{"compound": "elementary step CH2C* → CH2* + C* on Mo5Si3(110) with Si termination", "method": "rev-vdW-DF2", "remark": "the barrier may be too low, as DFT didn't follow the whole path", "d(C–C) at the saddle point for the bond being cleaved [angstrom]": 2.20, "ν‡ (magnitude of the imaginary frequency, fixed slab) [1/cm]": 212, "net Bader charge of the adsorbate at the transition state [e]": -2.04, "zero-point energy contribution to the forward activation barrier [eV]": -0.07}
{"compound": "CH3CH(a) → CH3(a) + CH(a) on the ruthenium (10-11) surface", "method": "rev-vdW-DF2", "d(C–C) at the saddle point for the bond being cleaved [angstrom]": 2.00, "ν‡ (magnitude of the imaginary frequency, fixed slab) [1/cm]": 462, "net Bader charge of the adsorbate at the transition state [e]": -0.45, "zero-point energy contribution to the forward activation barrier [eV]": -0.04}
{"compound": "the reaction C2H2* → 2 CH* on Co(0001)", "method": "rev-vdW-DF2", "d(C–C) at the saddle point for the bond being cleaved [angstrom]": 1.89, "ν‡ (magnitude of the imaginary frequency, fixed slab) [1/cm]": 517, "net Bader charge of the adsorbate at the transition state [e]": -0.85, "zero-point energy contribution to the forward activation barrier [eV]": -0.07}
{"compound": "the reaction CHCN* → CH* + CN* on Si-terminated CoSi2(111)", "method": "rev-vdW-DF2", "d(C–C) at the saddle point for the bond being cleaved [angstrom]": 2.24, "ν‡ (magnitude of the imaginary frequency, fixed slab) [1/cm]": 323, "net Bader charge of the adsorbate at the transition state [e]": -2.31, "zero-point energy contribution to the forward activation barrier [eV]": -0.08}
{"compound": "C2H4(a) → 2 CH2(a) over Mo(110)", "method": "rev-vdW-DF2", "d(C–C) at the saddle point for the bond being cleaved [angstrom]": 2.14, "ν‡ (magnitude of the imaginary frequency, fixed slab) [1/cm]": 451, "net Bader charge of the adsorbate at the transition state [e]": -1.09, "zero-point energy contribution to the forward activation barrier [eV]": -0.10}
{"compound": "the reaction CHCCH* → CHC* + CH* on Si-terminated TaSi2(10-12)", "method": "rev-vdW-DF2", "remark": "the surface itself rearranges", "d(C–C) at the saddle point for the bond being cleaved [angstrom]": 1.93, "ν‡ (magnitude of the imaginary frequency, fixed slab) [1/cm]": 283, "net Bader charge of the adsorbate at the transition state [e]": -2.83, "zero-point energy contribution to the forward activation barrier [eV]": -0.07}
{"compound": "CCHCHCC* → CCHCHC* + C* on Rh(211)", "method": "rev-vdW-DF2", "d(C–C) at the saddle point for the bond being cleaved [angstrom]": 2.03, "ν‡ (magnitude of the imaginary frequency, fixed slab) [1/cm]": 507, "net Bader charge of the adsorbate at the transition state [e]": -0.97, "zero-point energy contribution to the forward activation barrier [eV]": -0.06}
{"compound": "CH2C(C)CH2* dissociation to CH2CC* + CH2* on RuAl(100)-Al", "method": "rev-vdW-DF2", "d(C–C) at the saddle point for the bond being cleaved [angstrom]": 2.25, "ν‡ (magnitude of the imaginary frequency, fixed slab) [1/cm]": 382, "net Bader charge of the adsorbate at the transition state [e]": -2.88, "zero-point energy contribution to the forward activation barrier [eV]": -0.12}
{"compound": "splitting of an adsorbed C2H6 molecule into 2 CH3 adspecies on Si/Ti-terminated Ti5Si3(0001)", "method": "rev-vdW-DF2", "remark": "the program warned about an electronic state", "d(C–C) at the saddle point for the bond being cleaved [angstrom]": 2.29, "ν‡ (magnitude of the imaginary frequency, fixed slab) [1/cm]": 646, "zero-point energy contribution to the forward activation barrier [eV]": -0.18}
{"compound": "the reaction CHCC* → CH* + C2* on Al-terminated Al3Ta(110)", "method": "rev-vdW-DF2", "d(C–C) at the saddle point for the bond being cleaved [angstrom]": 1.85, "ν‡ (magnitude of the imaginary frequency, fixed slab) [1/cm]": 380, "net Bader charge of the adsorbate at the transition state [e]": -3.39, "zero-point energy contribution to the forward activation barrier [eV]": -0.09}
{"compound": "CHCCHCHC dissociation into CCHCHC and CH on the Al-terminated (110) surface of γ-TiAl", "method": "rev-vdW-DF2", "d(C–C) at the saddle point for the bond being cleaved [angstrom]": 2.07, "ν‡ (magnitude of the imaginary frequency, fixed slab) [1/cm]": 398, "net Bader charge of the adsorbate at the transition state [e]": -4.67, "zero-point energy contribution to the forward activation barrier [eV]": -0.07}
{"compound": "the reaction cyclo[CCHCHCHCH]* → CHCHCHCCH* on Cu(111)", "method": "rev-vdW-DF2", "d(C–C) at the saddle point for the bond being cleaved [angstrom]": 2.17, "ν‡ (magnitude of the imaginary frequency, fixed slab) [1/cm]": 377, "net Bader charge of the adsorbate at the transition state [e]": -0.78, "zero-point energy contribution to the forward activation barrier [eV]": -0.11}
{"compound": "the reaction CH2CCHCH* → C2H2* + CH2C* on Ir(111)", "method": "rev-vdW-DF2", "d(C–C) at the saddle point for the bond being cleaved [angstrom]": 1.94, "ν‡ (magnitude of the imaginary frequency, fixed slab) [1/cm]": 578, "net Bader charge of the adsorbate at the transition state [e]": -0.47, "zero-point energy contribution to the forward activation barrier [eV]": -0.08}
{"compound": "elementary step CCC(ads) → C2(ads) + C(ads) on tetragonal WSi2(112) with Si termination", "method": "rev-vdW-DF2", "d(C–C) at the saddle point for the bond being cleaved [angstrom]": 2.17, "ν‡ (magnitude of the imaginary frequency, fixed slab) [1/cm]": 336, "net Bader charge of the adsorbate at the transition state [e]": -3.53, "zero-point energy contribution to the forward activation barrier [eV]": -0.08}
{"compound": "reaction C2H4* → 2 CH2* on Ni-terminated δ-Ni2Si(100) (axes b < a < c)", "method": "rev-vdW-DF2", "d(C–C) at the saddle point for the bond being cleaved [angstrom]": 2.07, "ν‡ (magnitude of the imaginary frequency, fixed slab) [1/cm]": 442, "net Bader charge of the adsorbate at the transition state [e]": -1.01, "zero-point energy contribution to the forward activation barrier [eV]": -0.13}
{"compound": "conversion of adsorbed Cp to adsorbed CHCHCHCHCH on W(110)", "method": "rev-vdW-DF2", "d(C–C) at the saddle point for the bond being cleaved [angstrom]": 1.98, "ν‡ (magnitude of the imaginary frequency, fixed slab) [1/cm]": 409, "net Bader charge of the adsorbate at the transition state [e]": -1.47, "zero-point energy contribution to the forward activation barrier [eV]": -0.07}
{"compound": "elementary step CCN* → CN* + C* on NiAl(110) with mixed Al/Ni termination", "method": "rev-vdW-DF2", "d(C–C) at the saddle point for the bond being cleaved [angstrom]": 1.90, "ν‡ (magnitude of the imaginary frequency, fixed slab) [1/cm]": 405, "net Bader charge of the adsorbate at the transition state [e]": -1.96, "zero-point energy contribution to the forward activation barrier [eV]": -0.06}
{"compound": "the reaction cyclo[CCCHCHCH]* → CCHCHCHC* on Si/Ti-terminated C54-TiSi2(131) (axes a < b < c)", "method": "rev-vdW-DF2", "d(C–C) at the saddle point for the bond being cleaved [angstrom]": 2.03, "ν‡ (magnitude of the imaginary frequency, fixed slab) [1/cm]": 370, "net Bader charge of the adsorbate at the transition state [e]": -2.44, "zero-point energy contribution to the forward activation barrier [eV]": -0.10}
{"compound": "*CCCCC → *CCCC + *C on RhSi(011) (MnP type, Si-terminated, cell axes b < a < c)", "method": "rev-vdW-DF2", "d(C–C) at the saddle point for the bond being cleaved [angstrom]": 2.16, "ν‡ (magnitude of the imaginary frequency, fixed slab) [1/cm]": 253, "net Bader charge of the adsorbate at the transition state [e]": -2.85, "zero-point energy contribution to the forward activation barrier [eV]": -0.07}
{"compound": "the reaction CH3CH* → CH3* + CH* on Si-terminated NiSi2(111)", "method": "rev-vdW-DF2", "d(C–C) at the saddle point for the bond being cleaved [angstrom]": 2.09, "ν‡ (magnitude of the imaginary frequency, fixed slab) [1/cm]": 462, "net Bader charge of the adsorbate at the transition state [e]": -1.15, "zero-point energy contribution to the forward activation barrier [eV]": -0.10}
{"compound": "CH2C* → CH2* + C* on Pt(111)", "method": "rev-vdW-DF2", "d(C–C) at the saddle point for the bond being cleaved [angstrom]": 1.94, "ν‡ (magnitude of the imaginary frequency, fixed slab) [1/cm]": 456, "net Bader charge of the adsorbate at the transition state [e]": -0.25, "zero-point energy contribution to the forward activation barrier [eV]": -0.09}
{"compound": "elementary step CCCC* → CCC* + C* on IrAl(110) with mixed Al/Ir termination", "method": "rev-vdW-DF2", "d(C–C) at the saddle point for the bond being cleaved [angstrom]": 2.11, "ν‡ (magnitude of the imaginary frequency, fixed slab) [1/cm]": 378, "net Bader charge of the adsorbate at the transition state [e]": -2.03, "zero-point energy contribution to the forward activation barrier [eV]": -0.07}
{"compound": "cleavage of adsorbed CCN into CN* and C* at the PtSi(011) surface terminated by Si atoms (Miller indices for b < a < c)", "method": "rev-vdW-DF2", "remark": "the surface itself rearranges", "d(C–C) at the saddle point for the bond being cleaved [angstrom]": 2.46, "ν‡ (magnitude of the imaginary frequency, fixed slab) [1/cm]": 138, "net Bader charge of the adsorbate at the transition state [e]": -2.34, "zero-point energy contribution to the forward activation barrier [eV]": -0.08}
{"compound": "the reaction CCCCC* → CCCC* + C* on Al/Rh-terminated RhAl(110)", "method": "rev-vdW-DF2", "d(C–C) at the saddle point for the bond being cleaved [angstrom]": 2.13, "ν‡ (magnitude of the imaginary frequency, fixed slab) [1/cm]": 330, "net Bader charge of the adsorbate at the transition state [e]": -3.02, "zero-point energy contribution to the forward activation barrier [eV]": -0.05}
{"compound": "the reaction ring-C6* → chain-C6* on Al/Co-terminated CoAl(110)", "system": "chain-C6: a chain of bare carbon atoms, ring-C6: a ring of bare carbon atoms", "method": "rev-vdW-DF2", "d(C–C) at the saddle point for the bond being cleaved [angstrom]": 1.97, "ν‡ (magnitude of the imaginary frequency, fixed slab) [1/cm]": 471, "net Bader charge of the adsorbate at the transition state [e]": -2.70, "zero-point energy contribution to the forward activation barrier [eV]": -0.06}
{"compound": "ring → chain transition of a C6 cluster adsorbed on the aluminum-terminated (110) face of Al3Ti", "system": "chain-C6: a chain of bare carbon atoms, ring-C6: a ring of bare carbon atoms", "method": "rev-vdW-DF2", "remark": "the surface itself rearranges", "d(C–C) at the saddle point for the bond being cleaved [angstrom]": 2.18, "ν‡ (magnitude of the imaginary frequency, fixed slab) [1/cm]": 140, "net Bader charge of the adsorbate at the transition state [e]": -5.33, "zero-point energy contribution to the forward activation barrier [eV]": -0.12}
{"compound": "C2H4 dissociation (C2H4* → 2 CH2*) on the Si termination of IrSi(011) (b < a < c setting)", "method": "rev-vdW-DF2", "d(C–C) at the saddle point for the bond being cleaved [angstrom]": 2.01, "ν‡ (magnitude of the imaginary frequency, fixed slab) [1/cm]": 456, "net Bader charge of the adsorbate at the transition state [e]": -0.72, "zero-point energy contribution to the forward activation barrier [eV]": -0.06}
{"compound": "CHCHCHCH* → CHCHCH* + CH* on N/Ti-terminated TiN(100)", "method": "rev-vdW-DF2", "d(C–C) at the saddle point for the bond being cleaved [angstrom]": 2.29, "ν‡ (magnitude of the imaginary frequency, fixed slab) [1/cm]": 172, "net Bader charge of the adsorbate at the transition state [e]": -0.47, "zero-point energy contribution to the forward activation barrier [eV]": -0.04}
{"compound": "the reaction CHCHO* → HCO* + CH* on Ni(111)", "method": "rev-vdW-DF2", "d(C–C) at the saddle point for the bond being cleaved [angstrom]": 1.92, "ν‡ (magnitude of the imaginary frequency, fixed slab) [1/cm]": 364, "net Bader charge of the adsorbate at the transition state [e]": -0.68, "zero-point energy contribution to the forward activation barrier [eV]": -0.07}
{"compound": "elementary step CCN* → CN* + C* on NbSi2(10-12) with Si termination", "method": "rev-vdW-DF2", "remark": "the surface itself rearranges", "d(C–C) at the saddle point for the bond being cleaved [angstrom]": 1.97, "ν‡ (magnitude of the imaginary frequency, fixed slab) [1/cm]": 329, "net Bader charge of the adsorbate at the transition state [e]": -2.66, "zero-point energy contribution to the forward activation barrier [eV]": -0.07}